First-principles data

1. Hf$_{0.5}$Zr$_{0.5}$O$_2$ on SiO$_2$ (both amorphous), O atom (bonded to 1 Si at 1.64 Å and 2 Hf at 2.15 to 2.27 Å; 2.6 Å from the defect's centre; 0.2 Å into the amorphous SiO2 from the interface) at interstitial H (charge -1; 0.5 Å into the amorphous SiO2 from the interface) in a stack: r2SCAN ΔSCF on HSE06 geometries (remark: atoms' shifts narrowly missed their lab check; one small model of the interface; includes a wider rearrangement of the stack; includes this model's interface dipole) core-level O 1s binding-energy shift (relative to the mean line inside the amorphous Hf0.5Zr0.5O2 without the defect) 0.92 eV
2. amorphous ternary oxide containing gallium and zinc in a mole ratio of 5 to 1, O atom (of a hydroxyl; neighbours Ga at 1.87 Å (which has 5 O), Ga at 2.03 Å (4 O); H at 0.970 Å; 0.97 Å from the defect) at interstitial H (charge -1; as a hydroxyl; nearest metals Ga at 2.4 Å, Ga at 2.6 Å, Ga at 2.7 Å, Zn at 3.0 Å and Ga at 3.2 Å): HSE06 ΔSCF on r2SCAN geometries (remark: a learned potential made the glass; metals trap two of the electrons; without the cell's charged background, about 0.2 eV higher per unit of positive charge) core-level O 1s binding-energy shift (relative to its element's mean in the defect-free film) 0.49 eV
3. hydroxylated α-Al$_2$O$_3$(0001) (15.3 bridging OH/nm²), O atom (in C6H14O3V; bonded to C and V; accepting an H bond from O; one of 2 alike) of the adsorbed product of the step O-H* + VO(OiPr)3 → O-VO(OiPr)2* + iPrOH, adsorption density 0.73 nm⁻²: HSE06 ΔSCF on r2SCAN+rVV10 geometries (remark: not checked against measurements; the product may have lower forms) core-level O 1s binding-energy shift (relative to O bonded to C and V in gaseous VO(OiPr)3) -0.84 eV
4. zircon-type ZrSiO$_4$, Y$_{\mathrm{Zr}}$-H$_{\mathrm{i}}$ pair, charge 0, atom: O with 1 H at 0.99 Å, 1 Si at 1.70 Å, 1 Zr at 2.33 Å and 1 Y at 2.52 Å, 1.0 Å from the defect: r2SCAN ΔSCF (remark: such values missed their lab check) core-level O 1s binding-energy shift (relative to the perfect crystal) 2.43 eV, initial-state part of the O 1s shift (relative to the perfect crystal) 1.81 eV, final-state (screening) part of the O 1s shift (relative to the perfect crystal) 0.62 eV
5. SiO$_2$/GaN stack with interfaces on the polar GaN faces, O atom (bonded to 1 Si at 1.66 Å and 2 Ga at 1.93 to 2.02 Å; 2.9 Å from the defect's centre; 0.6 Å into the amorphous SiO2 from the interface at the Ga face (0001) of GaN) at an N vacancy with added F (charge +2; 1.4 Å into the GaN from the interface at the Ga face (0001) of GaN) in a stack: HSE06 ΔSCF (remark: atoms' shifts narrowly missed their lab check; one small model of the interface) core-level O 1s binding-energy shift (relative to the same atom without the defect) 1.44 eV
6. amorphous ternary oxide containing indium and gallium in a mole ratio of 2 to 1, O atom (neighbours In at 2.19 Å (which has 6 O), In at 2.20 Å (5 O), In at 2.25 Å (6 O), In at 2.30 Å (6 O); 2.02 Å from the defect) at an O vacancy (charge +2; the missing O was bonded to 2 In and 2 Ga; nearest metals Ga at 2.3 Å, Ga at 2.3 Å, In at 2.4 Å, In at 2.4 Å and In at 3.6 Å): HSE06 ΔSCF on r2SCAN geometries (remark: not checked against measurements; a learned potential made the glass; without the cell's charged background, about 0.2 eV higher per unit of positive charge) core-level O 1s binding-energy shift (relative to its element's mean in the defect-free film) 0.00 eV
7. nitrided SiO2 on Si(001), O atom (bonded to 2 Si at 1.62 to 1.64 Å with an angle of 129°; 2.8 Å from the defect's centre; 4.9 Å into the amorphous SiO2 from the interface) at a Si dangling bond (backed by three O) with added OH (charge 0; 5.4 Å into the amorphous SiO2 from the interface) in a stack: HSE06 ΔSCF (remark: atoms' shifts narrowly missed their lab check; one small model of the interface) core-level O 1s binding-energy shift (relative to the same atom without the defect) 0.35 eV
8. SiO$_2$ on InGaZnO$_4$ (both amorphous), O atom (bonded to 3 Si at 1.76 to 1.81 Å; 4.7 Å from the defect's centre; 5.7 Å into the amorphous SiO2 from the other interface) at an O vacancy (charge +2; 3.0 Å into the amorphous SiO2 from the interface) in a stack: r2SCAN ΔSCF on HSE06 geometries (remark: atoms' shifts narrowly missed their lab check; one small model of the interface; includes a wider rearrangement of the stack; atoms move off their sites; includes this model's interface dipole; not converged with the cell's size) core-level O 1s binding-energy shift (relative to the mean line inside the amorphous InGaZnO4 without the defect) 4.59 eV
9. amorphous In-Ga-Zn-O (In:Ga:Zn = 1:4:1), O atom (neighbours Ga at 1.83 Å (which has 4 O), Ga at 1.96 Å (4 O), Zn at 1.98 Å (4 O); 2.56 Å from the defect) at an O vacancy holding one H (charge +1; as H on metal; the missing O was bonded to 2 Ga and 1 Zn; nearest metals Zn at 1.6 Å, Ga at 1.7 Å, Ga at 3.1 Å, Ga at 3.1 Å and Ga at 3.3 Å): r2SCAN ΔSCF (remark: not checked against measurements; a learned potential made the glass; without the cell's charged background, about 0.2 eV higher per unit of positive charge) core-level O 1s binding-energy shift (relative to its element's mean in the defect-free film) -0.44 eV
10. bare Cu(111) slab, O atom (in OH; bonded to H, and to 3 Cu of the surface) of reacted HNO3 (split into NO2 (on Cu) and OH (on Cu)), adsorption density 1.14 nm⁻²: RPBE ΔSCF on r2SCAN+rVV10 geometries (remark: not checked against measurements; other products may be lower) core-level O 1s binding-energy shift (relative to O bonded to H and N in gaseous HNO3, after adding the adsorbate-free surface's work function) -5.32 eV
11. amorphous In-Zn oxide (In:Zn = 2:1), O atom (neighbours In at 2.11 Å (which has 5 O), In at 2.17 Å (6 O), In at 2.26 Å (5 O), Zn at 2.27 Å (5 O)), defect-free, quenched sample 5: HSE06 ΔSCF on r2SCAN geometries (remark: not checked against measurements; a learned potential made the glass) core-level O 1s binding-energy shift (relative to its element's mean in the defect-free film) -0.21 eV
12. amorphous In-Ga-Zn-O (In:Ga:Zn = 1:3:6), O atom (neighbours Ga at 1.83 Å (which has 4 O), Zn at 2.03 Å (4 O), In at 2.10 Å (6 O)), pristine, quenched model 7: LAK ΔSCF on r2SCAN geometries (remark: not checked against measurements; a learned potential made the glass) core-level O 1s binding-energy shift (relative to its element's mean in the defect-free film) -0.32 eV
13. amorphous Ga-Zn oxide (Ga:Zn = 2:1), O atom (neighbours Ga at 1.83 Å (which has 4 O), Ga at 1.84 Å (4 O), Zn at 1.94 Å (4 O); 2.24 Å from the defect) at an O vacancy holding one H (charge +1; as H on metal; the missing O was bonded to 2 Ga and 1 Zn; nearest metals Ga at 1.6 Å, Zn at 2.4 Å, Ga at 2.4 Å, Ga at 3.1 Å and Ga at 3.1 Å): r2SCAN ΔSCF (remark: not checked against measurements; a learned potential made the glass; without the cell's charged background, about 0.2 eV higher per unit of positive charge) core-level O 1s binding-energy shift (relative to its element's mean in the defect-free film) 0.36 eV
14. amorphous Ga2O3, O atom (of a hydroxyl; neighbours Ga at 1.82 Å (which has 4 O), Ga at 2.04 Å (4 O); H at 0.979 Å; 0.98 Å from the defect) at interstitial H (charge -1; as a hydroxyl; nearest metals Ga at 2.4 Å, Ga at 2.6 Å, Ga at 3.0 Å, Ga at 3.4 Å and Ga at 3.4 Å): HSE06 ΔSCF on r2SCAN geometries (remark: a learned potential made the glass; metals trap two of the electrons; includes a lasting rearrangement of the glass; without the cell's charged background, about 0.2 eV higher per unit of positive charge) core-level O 1s binding-energy shift (relative to its element's mean in the defect-free film) 1.00 eV
15. amorphous HfO$_2$/monolayer WS$_2$ stack, O atom (bonded to 4 Hf at 2.11 to 2.34 Å; 2.4 Å from the defect's centre; 4.7 Å into the amorphous HfO2 from the interface) at an O vacancy (charge +2; 5.2 Å into the amorphous HfO2 from the interface) in a stack: HSE06 ΔSCF on HSE06+D3(BJ) geometries (remark: atoms' shifts narrowly missed their lab check; one small model of the interface; includes a wider rearrangement of the stack) core-level O 1s binding-energy shift (relative to the same atom without the defect) 0.98 eV
16. amorphous Al$_2$O$_3$ capacitor with W(110) electrodes and 6.2 excess O atoms per nm², O atom (bonded to 3 Al at 1.78 to 1.92 Å; 2.5 Å from the defect's centre; 3.7 Å into the amorphous Al2O3 from the electrode's outer plane) at an O vacancy (1.4 Å outside the electrode's outer plane) in a stack: LAK ΔSCF on r2SCAN geometries (remark: atoms' shifts narrowly missed their lab check; one small model of the interface; the stack has a lower, rebuilt form) core-level O 1s binding-energy shift (relative to the same atom without the defect) -0.21 eV
17. HfO$_2$ on In$_3$GaZn$_2$O$_8$ (both amorphous), O atom (bonded to 1 O at 1.47 Å and 2 Hf at 2.16 to 2.20 Å; bonded to the added O; 0.1 Å into the amorphous HfO2 from the interface) at interstitial O (charge 0; 0.4 Å into the amorphous In3GaZn2O8 from the interface) in a stack: HSE06 ΔSCF (remark: atoms' shifts narrowly missed their lab check; one small model of the interface) core-level O 1s binding-energy shift (relative to the mean line inside the amorphous HfO2 without the defect) 2.41 eV
18. amorphous Al2O3 on amorphous SiO2, O atom (bonded to 3 Al at 1.76 to 1.92 Å; 2.5 Å from the defect's centre; 3.7 Å into the amorphous Al2O3 from the other interface) at interstitial H (charge -1; 5.4 Å into the amorphous Al2O3 from the interface) in a stack: HSE06 ΔSCF (remark: atoms' shifts narrowly missed their lab check; one small model of the interface; includes a wider rearrangement of the stack; atoms move off their sites) core-level O 1s binding-energy shift (relative to the mean line inside the amorphous Al2O3 without the defect) -0.85 eV
19. hydroxylated anatase TiO$_2$(001) at a terminal OH coverage of 4.7 nm⁻², O atom (in C6H15O3Ti; bonded to C and Ti, and to Ti of the surface) of the adsorbed product of the step O-Ti(OiPr)3* + H2O → O-Ti(OH)(OiPr)2* + iPrOH (earlier: Ti(OiPr)4 binds at O-H and loses OiPr as iPrOH), adsorption density 0.78 nm⁻²: PBEsol ΔSCF on r2SCAN+rVV10 geometries (remark: not checked against measurements; the real surface's full reconstruction is left out; the product may have lower forms) core-level O 1s binding-energy shift (relative to O bonded to C and Ti in gaseous Ti(OiPr)4) 0.36 eV
20. amorphous SiO2 between TiN(001) electrodes with 1.7 more O per nm², O atom (bonded to 1 Si at 1.61 Å and 1 Ti at 1.96 Å with an angle of 130°; 2.4 Å from the defect's centre; 2.0 Å into the amorphous SiO2 from the electrode's outer plane) at an O vacancy (2.0 Å into the amorphous SiO2 from the electrode's outer plane) in a stack: r2SCAN ΔSCF (remark: atoms' shifts narrowly missed their lab check; one small model of the interface) core-level O 1s binding-energy shift (relative to the same atom without the defect) -0.15 eV
21. amorphous In-Ga-Zn-O (In:Ga:Zn = 4:2:3), hydroxyl's O at interstitial H (charge +1): LAK ΔSCF on r2SCAN geometries (remark: a learned potential made the glass; without the cell's charged background, about 0.2 eV higher per unit of positive charge; some sites aren't minima in HSE06; some sites include a lasting rearrangement of the glass) core-level O 1s binding-energy shift (relative to its element's mean in the defect-free film, mean over 24 sites) 1.53 eV, core-level O 1s binding-energy shift (relative to its element's mean in the defect-free film, lowest of 24 sites) 0.76 eV, core-level O 1s binding-energy shift (relative to its element's mean in the defect-free film, highest of 24 sites) 2.13 eV, core-level O 1s binding-energy shift (relative to its element's mean in the defect-free film, mean over the 4 sites where it's bonded to 3 In) 1.74 eV
22. amorphous Al2O3 on amorphous InGaZnO4, O atom (bonded to 2 Ga at 1.83 to 2.12 Å and 2 Zn at 2.00 to 2.03 Å; 1.8 Å from the defect's centre; 3.8 Å into the amorphous InGaZnO4 from the interface) at an O vacancy (charge +2; 3.9 Å into the amorphous InGaZnO4 from the interface) in a stack: HSE06 ΔSCF (remark: atoms' shifts narrowly missed their lab check; one small model of the interface; includes a wider rearrangement of the stack; an unsure alignment) core-level O 1s binding-energy shift (relative to the same atom without the defect) 0.36 eV
23. HfO$_2$ on In$_2$O$_3$ (both amorphous), O atom (bonded to 1 Hf at 2.09 Å and 3 In at 2.22 to 2.39 Å; 2.3 Å from the defect's centre; 2.1 Å into the amorphous In2O3 from the interface) at an O vacancy (charge +2; 2.6 Å into the amorphous In2O3 from the interface) in a stack: HSE06 ΔSCF (remark: atoms' shifts narrowly missed their lab check; one small model of the interface; includes a wider rearrangement of the stack) core-level O 1s binding-energy shift (relative to the same atom without the defect) 0.34 eV
24. monoclinic HfO2(001) on amorphous SiO2, O atom (bonded to 1 H at 1.03 Å, 1 Si at 1.63 Å and 1 Hf at 2.17 Å; bonded to the added H; 0.8 Å into the amorphous SiO2 from the interface) at interstitial H (charge +1; 0.6 Å into the amorphous SiO2 from the interface) in a stack: HSE06 ΔSCF (remark: atoms' shifts narrowly missed their lab check; one small model of the interface) core-level O 1s binding-energy shift (relative to the same atom without the defect) 2.68 eV
25. rock-salt magnesium oxide, Ga$_{\mathrm{Mg}}$-v$_{\mathrm{O}}$ pair, charge -1, atom: O with 5 Mg at 1.96 to 2.09 Å and 1 Ga at 2.49 Å, 2.5 Å from the defect: HSE06 ΔSCF on r2SCAN geometries (remark: such values missed their lab check; less sure, as charge may have moved towards the hole) core-level O 1s binding-energy shift (relative to the perfect crystal) -1.45 eV
26. W(110)/m-HfO$_2$(010)/W(110) MIM structure with 5.6 added oxygen atoms per nm², O atom (bonded to 1 W at 1.99 Å and 2 Hf at 2.09 to 2.14 Å; 2.2 Å from the defect's centre; 2.1 Å into the monoclinic HfO2(010) from the electrode's outer plane) at an O vacancy (1.8 Å into the monoclinic HfO2(010) from the electrode's outer plane) in a stack: PBEsol ΔSCF on r2SCAN geometries (remark: atoms' shifts narrowly missed their lab check; one small model of the interface) core-level O 1s binding-energy shift (relative to the same atom without the defect) -0.59 eV, initial-state part of the O 1s shift (relative to the same atom without the defect) -0.82 eV, final-state (screening) part of the O 1s shift (relative to the same atom without the defect) 0.23 eV
27. amorphous In-Ga oxide (In:Ga = 1:2), O atom (of a hydroxyl; neighbours In at 2.17 Å (which has 5 O), In at 2.19 Å (6 O); H at 0.979 Å; 0.98 Å from the defect) at an O vacancy holding two H (charge +2; as one H on metal and a hydroxyl; the missing O was bonded to 2 Ga; nearest metals Ga at 1.8 Å, Ga at 2.0 Å, Ga at 2.7 Å, In at 3.3 Å and In at 3.5 Å): HSE06 ΔSCF on r2SCAN geometries (remark: a learned potential made the glass; without the cell's charged background, about 0.2 eV higher per unit of positive charge) core-level O 1s binding-energy shift (relative to its element's mean in the defect-free film) 0.98 eV
28. bare Rh(111) slab, O atom (in CO; bonded to C; O-C 1.18 Å) of reacted Cr(CO)6 (split into C4CrO4 (on Rh) and 2 × CO (on Rh)), adsorption density 1.01 nm⁻²: RPBE ΔSCF on r2SCAN+rVV10 geometries (remark: not checked against measurements; other products may be lower) core-level O 1s binding-energy shift (relative to O bonded to C in gaseous Cr(CO)6, after adding the adsorbate-free surface's work function) -4.33 eV
29. 4H-SiC (P63mc), O on C's site next to Ti on Si's site, 4H polytype, charge +2, on the C site with 4 Si at 1.88 to 1.90 Å and the Si site with 4 C at 1.88 to 1.89 Å, atom: O with 3 Si at 1.95 to 1.97 Å and 1 Ti at 2.05 Å, part of the defect: PBEsol ΔSCF on r2SCAN geometries (remark: such values missed their lab check) core-level O 1s binding-energy shift (relative to O on C's site at charge +2) 0.01 eV
30. InGaZnO$_4$ in the amorphous state, O atom (neighbours In at 2.06 Å (which has 4 O), In at 2.07 Å (4 O), In at 2.17 Å (6 O); 2.48 Å from the defect) at an O vacancy (charge +2; the missing O was bonded to 3 In; nearest metals In at 2.1 Å, In at 2.2 Å, In at 2.4 Å, Ga at 3.2 Å and In at 3.3 Å): LAK ΔSCF on r2SCAN geometries (remark: not checked against measurements; a learned potential made the glass; without the cell's charged background, about 0.2 eV higher per unit of positive charge) core-level O 1s binding-energy shift (relative to its element's mean in the defect-free film) 0.24 eV
31. ordered Hf$_{0.5}$Zr$_{0.5}$O$_2$ (Pc, No. 7), La$_{\mathrm{Zr}}$-Si$_{\mathrm{Hf}}$ pair, polar orthorhombic phase, Hf and Zr in alternate (001) planes, charge -1, atom: O with 1 Si at 1.65 Å, 1 Zr at 2.19 Å and 1 La at 2.40 Å, 1.7 Å from the defect: r2SCAN ΔSCF (remark: such values missed their lab check) core-level O 1s binding-energy shift (relative to the same site in the perfect crystal) 0.40 eV, core-level O 1s binding-energy shift (relative to the mean over O's sites in the perfect crystal) 0.18 eV, initial-state part of the O 1s shift (relative to the same site in the perfect crystal) -0.04 eV, final-state (screening) part of the O 1s shift (relative to the same site in the perfect crystal) 0.44 eV
32. SiO2 on Si0.75Ge0.25(110) strained to Si, O atom (bonded to 2 Si at 1.61 to 1.62 Å with an angle of 131°; 2.6 Å from the defect's centre; 5.3 Å into the amorphous SiO2 from the interface) at an O dangling bond (backed by one Si) with F in place of the O (charge 0; 5.8 Å into the amorphous SiO2 from the interface) in a stack: HSE06 ΔSCF (remark: atoms' shifts narrowly missed their lab check; one small model of the interface) core-level O 1s binding-energy shift (relative to the mean line inside the amorphous SiO2 without the defect) 0.11 eV